DFT results

MgZn3O4 (space group P3m1), neutral Mg interstitial, under -2% of biaxial strain in the (0001) plane, 32-atom cell, from the pure elements | DFT-PBE (remark: doubtful: it includes the strain energy of another functional's geometry) | E_form: 1.81 eV
FeOCl-type TiNBr, neutral Hᵢ defect, supercell size: 24 atoms, reference: pure elements | PBE+D3(BJ) | E_form: 0.28 eV
ordered In₀.₄Ga₀.₆N (space group #160), neutral Ga_In defect (site 1 of 2), supercell size: 30 atoms, reference: pure elements | DFT-PBE (remark: doubtful: it includes the strain energy of another functional's geometry) | E_form: -1.82 eV
ordered AlP₀.₂₅As₀.₅Sb₀.₂₅ (space group #25), neutral Sb_P defect, supercell size: 32 atoms, reference: pure elements | DFT-PBEsol | E_form: 1.14 eV
scandium zinc aluminum oxide (ScZnAlO₄) (space group #160), neutral V_O defect (next to 3 Sc and 1 Zn), -3% biaxial epitaxial strain on (0001) (ordered-phase indexing), 28-atom simulation cell, elemental phases as reference | DFT-PBEsol | E_form: 5.54 eV
ordered In₀.₅Al₁.₅O₃ (space group #146), neutral V_Al defect (site 2 of 3), supercell size: 40 atoms, reference: pure elements | SCAN (remark: doubtful: it includes the strain energy of another functional's geometry) | E_form: 12.84 eV
copper tin fluoride (CuSnF₆) (space group #2), neutral V_F defect (site 3 of 3), supercell size: 32 atoms, reference: pure elements | SevenNet-l3i5 (machine-learned potential) | E_form: 2.99 eV
cesium gold sulfide (Cs₄Au₆S₅) (space group #157), neutral V_Cs defect (13-fold site), supercell size: 30 atoms, reference: pure elements | DFT-PBEsol | E_form: 3.34 eV
2H-MoS2 (space group P63/mmc), neutral S vacancy, 24-atom cell, Mo-rich | DFT (LDA) (remark: doubtful: it includes the strain energy of another functional's geometry) | E_form: 1.78 eV
ordered MgSn₀.₅Si₀.₅N₂ (space group #82), neutral Si_Mg defect (site 1 of 2), supercell size: 32 atoms, reference: pure elements | DFT-PBEsol | E_form: 3.89 eV
ordered Ba₀.₇₅Ca₀.₂₅H₂ (space group #221), neutral V_Ba defect, supercell size: 48 atoms, reference: pure elements | DFT-r2SCAN (remark: doubtful: it includes the strain energy of another functional's geometry) | E_form: 6.74 eV
vanadium molybdenum nitride (VMoN₂) (space group #187), neutral Nᵢ defect, supercell size: 32 atoms, reference: pure elements | DFT (LDA) (remark: doubtful: it includes the strain energy of another functional's geometry) | E_form: 2.28 eV
Zr4TiC5 (space group C2/m), neutral Zr vacancy (site 1 of 2), 30-atom cell, from the pure elements | DFT-PBEsol | E_form: 9.48 eV
GeSb₂Se₄ (space group #160), neutral Se_Sb defect (site 1 of 2), supercell size: 28 atoms, reference: pure elements | PET-MAD-S 1.6 (machine-learned potential) (remark: doubtful: it includes the strain energy of another functional's geometry) | E_form: 1.18 eV
magnesium oxide (MgO), neutral Liᵢ defect, 54-atom cell, Mg-rich growth conditions | DFT-r2SCAN (remark: doubtful: it includes the strain energy of another functional's geometry) | E_form: 5.30 eV
NaHS (space group P21/m), neutral Na vacancy, 36-atom cell, from the pure elements | DFT-PBEsol (remark: doubtful) | E_form: 3.23 eV
HfTiN (space group Cmmm), neutral N vacancy (next to 4 Hf and 2 Ti), 24-atom cell, from the pure elements | PET-OMat-S (machine-learned potential) | E_form: 4.27 eV
intermetallic PtHg₂GaPb₂ (space group #166), neutral V_Pt defect, supercell size: 24 atoms, reference: pure elements | DFT-PBE | E_form: 0.89 eV
quaternary Heusler MnCoNiSn (space group F-43m), neutral Sn-on-Co antisite, 32-atom cell, from the pure elements | DFT-r2SCAN (remark: doubtful: it includes the strain energy of another functional's geometry) | E_form: 3.36 eV
WSeTe (space group P-6m2), neutral Se-on-Te antisite, 24-atom cell, from the pure elements | PET-OMat-S (machine-learned potential) (remark: doubtful: it includes the strain energy of another functional's geometry) | E_form: -0.84 eV
InGaNAs (space group #160), neutral V_N defect, supercell size: 28 atoms, reference: pure elements | PET-MAD-S 1.6 (machine-learned potential) | E_form: 1.44 eV
Li₂ZnOSe (space group #123), neutral V_O defect, supercell size: 40 atoms, reference: pure elements | DFT-r2SCAN | E_form: 4.63 eV
Ga5Al2As7 (space group Cm), neutral As vacancy (site 2 of 7), 42-atom cell, from the pure elements | DFT-PBE (remark: doubtful: it includes the strain energy of another functional's geometry) | E_form: 2.67 eV
defect chalcopyrite HgGa₂Se₄, neutral Hg_Ga defect (site 1 of 2), supercell size: 35 atoms, reference: pure elements | r²SCAN+D4 (remark: doubtful: it includes the strain energy of another functional's geometry) | E_form: 2.32 eV